Simulation summary

Within r2SCAN meta-GGA, Na2MgZnP2 in Pna21 is found to have a computed minimum vertical gap between the valence and conduction bands of 1.96 eV.